{"formula": "GaAlBAs3", "sg": "P3m1", "case": "-3% biaxial strain in the (0001) plane", "xc": "r²SCAN", "volume [A^3/atom]": 19}
{"formula": "Mg2Pd3Zn", "sg": "P4/mmm", "xc": "r²SCAN", "volume [A^3/atom]": 15}
{"formula": "Hf2ZrTiSe8", "sg": "C2/m", "xc": "HISS", "computed bandgap energy [eV]": 1.1}
{"formula": "Hf2ZnN", "sg": "P63/mmc", "case": "3 GPa", "xc": "SCAN+rVV10", "computed bandgap energy [eV]": 0.0}
{"formula": "WRuN", "sg": "P2/m", "xc": "PBEsol", "lowest zone-center optical phonon frequency (negative if imaginary) [cm⁻¹]": 75.13}
{"formula": "VMo3Ga2C2", "sg": "P3m1", "xc": "PBEsol", "mean density of states in a window of roughly ±0.2 eV centred on EF [states/eV per atom]": 0.662, "G_Hill [GPa]": 109.9, "E_VRH [GPa]": 278.2, "C11 [GPa]": 313.5, "C12 [GPa]": 93.60, "C13 [GPa]": 166.8}
{"formula": "CuGaZn", "sg": "P4/nmm", "xc": "r2SCAN+SOC", "enthalpy of formation [eV atom⁻¹]": 0.0}
{"formula": "CoTe5", "sg": "P2/m", "case": "1 GPa", "xc": "PBEsol", "cell length a [Å]": 3.851, "b [Å]": 5.856, "c lattice constant [Å]": 7.343, "density [g/cm³]": 7.205, "mean nearest-neighbour distance [Å]": 2.746, "shortest bond length from Te to its first coordination sphere [Å]": 2.517}
{"formula": "ordered Ge0.25Si0.75", "sg": "P-6m2", "xc": "r2SCAN-L", "volume [A^3/atom]": 21}
{"formula": "MgY2Te4", "sg": "R-3m", "case": "lattice parameters set to MgBi2Te4 values", "xc": "DD-RSH-CAM", "computed bandgap energy [eV]": 2.0}
{"formula": "BaSe2S", "sg": "P-421m", "case": "-3% [100] uniaxial strain", "xc": "r²SCAN", "remark": "without LO-TO splitting", "highest Γ-point phonon frequency [cm⁻¹]": 368}
{"formula": "Na2RbPS4", "sg": "I-42m", "xc": "RPA@r2SCAN", "enthalpy of formation [eV atom⁻¹]": -1.2}